With LDA, we obtain for Heusler Fe2GaV (under biaxial strain of -2.25% in the (001) plane) a density of states within about 0.2 eV of the Fermi energy of 0.236 states/eV per atom, a Fermi velocity averaged over the Fermi surface of 2.080 10⁵ m/s, a strain energy E_s of 16.40 meV atom⁻¹ and a ⟨σ_∥⟩ (tension positive) of -10.65 GPa.

Calculations on ordered CdTe0.75Se0.25 in #215 with LDA yield a volume of 31.1 Å³/atom.

With HSE06, we obtain for TlYTe2 in #160 (keeping the TlBiTe2 lattice) a minimum optical phonon frequency ω_min at the Γ point (imaginary modes negative) of 39.28 cm^-1.

With PBEsol, we obtain for rock-salt TiC (+2% uniaxial deformation along [111], cell otherwise fixed) a density of states within about 0.2 eV of the Fermi energy of 0.153 states/eV per atom, a Fermi velocity averaged over the Fermi surface of 5.428 10⁵ m/s, a strain energy E_s of 5.849 meV atom⁻¹ and a σ (uniaxial, tension positive) of 9.507 GPa.

With PBEsol, we obtain for ordered InP0.625Sb0.375 in #6 a bulk elastic modulus of 55 GPa.

Calculations on Li4CuNBrCl in Imm2 with PBEsol (remark: doubtful) yield a static ε_r of 9.4.

Calculations on PdCuGa2 in #123 with PBEsol yield a formation enthalpy of -0.32 eV per atom.

With HSE06, we obtain for BaRh2In in R-3m a minimum optical phonon frequency ω_min at the Γ point (imaginary modes negative) of 45.01 cm^-1.

With PBEsol, we obtain for Li2CaMgBr6 in #146 a bulk elastic modulus of 28 GPa.

With r2SCAN, we obtain for AuCu5Al2 in #139 a crystallographic density D_x of 9.114 g/cm3, a mean distance to the closest neighbouring atom of 2.632 Å, an a of 5.288 Å, a c-axis length of 7.412 Å and a ⟨d⟩ from the Al site to its 12 NNs of 2.636 Å.

With PET-OMat-S (machine-learned potential), we obtain for SrTl2Sb2 in #166 a bulk elastic modulus of 28 GPa.

Calculations on TbCu2Al3 in #191 with HISS yield a density of states within about 0.2 eV of the Fermi energy of 0.195 states/eV per atom, a spin polarization near E_F of 11.23 % and a maximum spin magnetic moment on a single atom of 6.108 Bohr magnetons.